Q: What does PBE+D3(BJ) give for Br_Se in trigonal HfSeTe [P3m1] (1 in 9)?
A: The density of electronic states g(E) within roughly 0.4 eV on either side of the Fermi level is 0.254 states/eV per atom.

Task: estimate the DFT-LDA result for neutral V_S (site 2 of 3) in trigonal Cu2SSe [P3m1] (36-atom cell).
Answer: density of electronic states g(E) within roughly 0.4 eV on either side of the Fermi level 0.415 states/eV per atom

Q: What does rev-vdW-DF2 give for La_Zr in monoclinic ZrSe3 [P21/m] (25% La)?
A: The density of electronic states g(E) within roughly 0.4 eV on either side of the Fermi level is 0.374 states/eV per atom.

Q: What does MS2 give for orthorhombic VNbTa2Ti2C6 [Amm2]?
A: The density of electronic states g(E) within roughly 0.4 eV on either side of the Fermi level is 0.382 states/eV per atom.

Q: What does DFT (PBEsol) give for monoclinic Pt4MoNbSi6 [Pm]?
A: The density of electronic states g(E) within roughly 0.4 eV on either side of the Fermi level is 0.228 states/eV per atom.

Task: estimate the DFT (PBEsol) result for monoclinic AlIn2Li4As [C2/m].
Answer: density of electronic states g(E) within roughly 0.4 eV on either side of the Fermi level 0.276 states/eV per atom

Task: estimate the PW91 result for Au_Cu in tetragonal Fe2CuO4 [I41/amd] (1 in 4).
Answer: density of electronic states g(E) within roughly 0.4 eV on either side of the Fermi level 0.755 states/eV per atom, near-E_F spin polarization -86.36 %, total spin magnetic moment of the cell 12 μ_B and maximum atom-resolved spin moment 1.403 μ_B

Task: estimate the DFT (PBEsol) result for trigonal Sn2GeSi [P3m1].
Answer: density of electronic states g(E) within roughly 0.4 eV on either side of the Fermi level 0.166 states/eV per atom

Q: What does rev-vdW-DF2 give for neutral As_i in skutterudite Os4LaAs12 (34-atom cell)?
A: The density of electronic states g(E) within roughly 0.4 eV on either side of the Fermi level is 0.102 states/eV per atom.

Q: What does DFT (PBEsol) give for C_N (next to 6 Ti) in tetragonal Ti3HfN4 [P4/mmm] (6.25% C)?
A: The density of electronic states g(E) within roughly 0.4 eV on either side of the Fermi level is 0.399 states/eV per atom.

Q: What does AM05 give for Au_Pd in MgCu2-type Pd2Ba (1 in 16) (remark: doubtful)?
A: The density of electronic states g(E) within roughly 0.4 eV on either side of the Fermi level is 0.335 states/eV per atom.

Q: What does DFT (PBEsol) give for Nb6AlSn [Pm-3]?
A: The density of electronic states g(E) within roughly 0.4 eV on either side of the Fermi level is 1.171 states/eV per atom and the highest Γ-point phonon frequency of the simulation cell is 282.3 1/cm.

Task: estimate the DFT (PBEsol) result for Ga_Si in tetragonal SiGe2C [P-4m2] (1 in 8).
Answer: density of electronic states g(E) within roughly 0.4 eV on either side of the Fermi level 0.164 states/eV per atom

Task: estimate the r2SCAN+rVV10 result for tetragonal AgMgSb [I-4m2] (under +1.2% of biaxial strain in the (001) plane).
Answer: density of electronic states g(E) within roughly 0.4 eV on either side of the Fermi level 0.122 states/eV per atom

Q: What does DFT (PBE) give for N substituting for C in Zr2CS MAX phase [P63/mmc] (1 in 8)?
A: The density of electronic states g(E) within roughly 0.4 eV on either side of the Fermi level is 0.251 states/eV per atom.

Task: estimate the DFT (PBE) result for cubic perovskite CuKF3.
Answer: density of electronic states g(E) within roughly 0.4 eV on either side of the Fermi level 0.334 states/eV per atom

Task: estimate the DFT-LDA result for NbW3S5Te3 [Cm] (remark: doubtful).
Answer: density of electronic states g(E) within roughly 0.4 eV on either side of the Fermi level 0.254 states/eV per atom

Q: What does DFT (PBE) give for orthorhombic NbTaCN [Pmm2]?
A: The density of electronic states g(E) within roughly 0.4 eV on either side of the Fermi level is 0.529 states/eV per atom.

Q: What does r2SCAN+SOC give for Ge_As in cubic Th4AsP3 [Im-3m] (1 in 4)?
A: The density of electronic states g(E) within roughly 0.4 eV on either side of the Fermi level is 0.671 states/eV per atom.

Task: estimate the r2SCAN+D3(BJ) result for monoclinic WHfO4 [Pc].
Answer: density of electronic states g(E) within roughly 0.4 eV on either side of the Fermi level 0.325 states/eV per atom

Task: estimate the LAK result for O_N (site 3 of 4) in orthorhombic Zr2Hf5N7 [Immm] (14.3% O).
Answer: density of electronic states g(E) within roughly 0.4 eV on either side of the Fermi level 0.315 states/eV per atom

Q: What does AM05 give for Al substituting for Si (site 3 of 3) in TaSiC2 [P3m1] (16.7% Al)?
A: The density of electronic states g(E) within roughly 0.4 eV on either side of the Fermi level is 0.313 states/eV per atom.

Task: estimate the DFT (PBE) result for cubic Zn7Mo [Fm-3m].
Answer: density of electronic states g(E) within roughly 0.4 eV on either side of the Fermi level 0.274 states/eV per atom

Q: What does DFT-LDA give for neutral S_Ni in tetragonal Co2NiS4 [I41/amd] (28-atom cell)?
A: The density of electronic states g(E) within roughly 0.4 eV on either side of the Fermi level is 0.546 states/eV per atom.